We ran HSE06 ΔSCF on r2SCAN geometries on a Ga atom (neighbours O at 1.86, 1.87, 1.91, 1.92 and 2.10 Å; nearest metal Ga at 2.80 Å; 2.49 Å from the defect) at interstitial H (charge +1; as a hydroxyl; nearest metals Ga at 2.5 Å, In at 2.6 Å, Zn at 2.7 Å, Ga at 2.9 Å and Ga at 3.3 Å) in amorphous In-Ga-Zn oxide (In:Ga:Zn = 1:3:2) (remark: not checked against measurements; a learned potential made the glass; without the cell's charged background, about 0.2 eV higher per unit of positive charge) and found that its gallium 2p core-level binding energy minus its mean value in the film without defects is -0.02 eV.

When the Σ13 (001) twist grain boundary in fcc Al is calculated with r²SCAN, the largest interstitial void radius, measured to the nearest nucleus is 2.19 Å.

When Br/Mo(110) with 3.6 Br atoms nm⁻² adsorbed on the originally clean surface (cell area 0.84 nm²) is calculated with r2SCAN+rVV10, the Q_Bader (mean) of added Br bound to 3 Mo is -0.57 e and the d(Br-Mo), mean for added Br bonded to 3 Mo is 2.692 Å.

We ran r2SCAN with spin–orbit coupling + Boltzmann transport with a constant relaxation time on WC-type niobium nitride (at the r2SCAN equilibrium geometry) (remark: the same calculation in r2SCAN missed its lab check on Hall coefficients for a constant mean free path) and found that its ordinary low-field Hall coefficient RH for B ∥ a at 295 K (negative for electrons) is 139 ×10⁻¹⁰ m³/C, its low-field ordinary RH (295 K, H ∥ c) is 85.8 ×10⁻¹⁰ m³/C and its ordinary Hall coefficient R0 in the weak-field limit at 295 K, averaged over directions (negative for electron-like carriers) is 121 ×10⁻¹⁰ m³/C.

We ran r²SCAN on a vacancy of Si in Si2N2O (Cmc21) (net spin 0 μB at charge 0 and 1 μB at charge -1, in a metastable form at charge 0) (remark: a lower electronic state was found; one charge is never the lowest (negative U); such energies were too low in their lab check) and found that its vertical PL energy, conduction band electron captured by the defect at q = 0 is 4.51 eV and its vertical absorption energy for exciting a valence band electron to the defect at charge 0 is 1.12 eV.

We ran HSE06 on r2SCAN geometries on a Ga atom (bonded to 4 O; 2.79 Å from the defect) at interstitial H (charge -1; as a hydroxyl; nearest metals Ga at 2.4 Å, In at 2.5 Å, Ga at 2.8 Å, Ga at 2.9 Å and In at 3.0 Å) in amorphous In-Ga-Zn oxide (In:Ga:Zn = 1:2:1) (remark: such values missed their lab check; a learned potential made the glass; it may ionize in a larger cell; metals trap two of the electrons, and in HSE06 such forms are almost never as stable as charge +1; includes a lasting rearrangement of the glass; the sign means little, as η is near 1) and found that its nuclear quadrupole coupling constant C_Q of ⁷¹Ga is 9.5 MHz.

When layer of C adatoms on the (0001) surface of Ti5Si3 with mixed Si-Ti termination (A = 1.44 nm²) is calculated with RPBE//rev-vdW-DF2 (remark: not checked against measurements; the surface itself rearranges; lies above a mixture of thinner and denser layers in rev-vdW-DF2; its magnetic state may differ from rev-vdW-DF2's; the program warned about an electronic state), the average formation energy per adsorbed species at 12.5 per square nanometre, relative to CH4 and H2 in the gas phase is 1.74 eV.

When a freestanding (011)-oriented nonpolar Pbcn ZrO2 thin film with a thickness of 7 cation layers (pristine surface, indexed using lattice parameters 5.0, 5.6 and 5.2 Å) is calculated with r2SCAN on r2SCAN+rVV10 geometries (remark: not checked against measurements), the bulk energy difference ΔE, parent phase minus monoclinic (P21/c) phase is 125.9 meV per cation.